First-principles data

* monoclinic Au5Pt4P [C2/m]: r2SCAN meta-GGA formation energy from the elements -0.14 eV/atom
* Fe5SiB2 [I4/mcm]: r2SCAN meta-GGA E(lowest collinear) − E(spin spiral) 0.0 meV per magnetic atom, departure from collinearity between the closest mutually rotated neighbouring moments in the spiral 0.00 degrees, magnitude of the spin-spiral wave vector q 0 ° per nm
* LaFeF6 [C2/m]: r2SCAN+U net magnetic moment μ 0.00 Bohr magnetons per atom
* tetragonal GaFeAg2Te4 [P-4m2]: r2SCAN+rVV10 highest magnetic moment on any atom 3.42 μB, magnetic polarization J 0.00 T, energy of the lowest non-ferromagnetic order relative to the ferromagnetic state -314 meV per magnetic atom
* monoclinic Ta3Te5 [C2/m]: r2SCAN+rVV10 crystallographic density D_x 9.53 g/cc, formation energy ΔE_cp relative to the most competing phases 44 meV atom⁻¹, cohesive energy 5.07 eV/atom, DOS(E_F) 0.35 per eV per atom
* tetragonal Pt6VTa [P4/mmm], (1 1 2)-oriented surface: r2SCAN meta-GGA surface energy per unit area 1.96 J/m2
* CrRuSbO6 [P42nm]: r2SCAN+U B_0 234 GPa
* orthorhombic Zr5O2N4I4 [Pmm2]: r2SCAN+rVV10 formation energy from the elements -2.02 eV/atom
* orthorhombic magnesium cyanamide (MgCN2) [Pnma]: r2SCAN+rVV10 calculated band-gap energy 4.87 eV
* monoclinic VIn2MgLi2O6 [C2/m], start: r²SCAN+U: DFT (r2SCAN+U) band gap of the r2SCAN+U starting point for G0W0 0.45 eV
* rhombohedral Bi3SbTe4Se2 [R-3m]: r2SCAN+rVV10 formation energy from the elements -0.31 eV/atom
* monoclinic TaRuNa2O6 [P21/c]: r2SCAN meta-GGA net magnetic moment μ 0.00 Bohr magnetons per atom
* tetragonal Mn2CrCa2P2O2 [I4/mmm]: HSE06 hybrid DFT calculated band-gap energy 0.54 eV
* cubic Fe3Mn [Fm-3m], (2 1 0)-oriented surface: r2SCAN meta-GGA surface energy per unit area 2.14 J/m2
* monoclinic Sb2SiS5 [P21/c]: r2SCAN+rVV10 formation energy from the elements -0.43 eV/atom
* monoclinic Ga3CuO6 [P2/c]: r2SCAN meta-GGA highest magnetic moment on any atom 0.88 μB, magnetic polarization J 0.00 T, energy of the lowest non-ferromagnetic order relative to the ferromagnetic state -104 meV per magnetic atom